DFT results

* monoclinic Al3AuCa3 [C2/m]: DFT-r2SCAN density of states at the Fermi energy including spin-orbit interaction 0.65 per eV per atom
* rhombohedral Cr3Na3NiS8 [R-3m]: DFT-r2SCAN separation of the two highest valence bands in the VBM spin channel 0.00 eV
* trigonal CaCd2P2 [P-3m1]: DFT-r2SCAN electric field gradient Vzz at P -0.086 ×10²¹ V/m², P quadrupolar asymmetry parameter ηQ 0.00
* orthorhombic Au6BaBi2 [Immm]: r²SCAN+rVV10 imaginary part of the interband dielectric function at 0.5 eV 42, imaginary part of the interband dielectric function at 0.75 eV 32, imaginary part of the interband dielectric function at 1 eV 28, imaginary part of the interband dielectric function at 1.25 eV 24, imaginary part of the interband dielectric function at 1.5 eV 24, imaginary part of the interband dielectric function at 2 eV 24
* monoclinic Au5Ga2Ge2 [C2/m]: DFT-r2SCAN orbital-resolved DOS at EF for Au 5d (eV⁻¹ per Au atom) 0.11, orbital-resolved DOS at EF for Ga 4s (eV⁻¹ per Ga atom) 0.13, orbital-resolved DOS at EF for Ga 4p (eV⁻¹ per Ga atom) 0.38, orbital-resolved DOS at EF for Ge 4s (eV⁻¹ per Ge atom) 0.10, orbital-resolved DOS at EF for Ge 4p (eV⁻¹ per Ge atom) 0.49
* monoclinic F4OZn3 [Cc]: DFT-r2SCAN modulus of rigidity (G) 27.1 GPa, E 74.7 GPa, negative ratio of transverse to axial strain 0.38, density 5.15 g cm⁻³, hydrostatic bulk modulus 99.9 GPa, universal anisotropy index (5G_V/GR + KV/KR − 6) 0.53
* NiAl2S4 [R-3m]: r²SCAN+rVV10 first-neighbor distance r(Al–S) 2.17 Å, first-neighbor distance r(Ni–S) 2.41 Å
* monoclinic Bi2La5O12 [C2/m]: DFT-r2SCAN first-neighbor distance r(Bi–O) 2.12 Å, first-neighbor distance r(La–O) 2.42 Å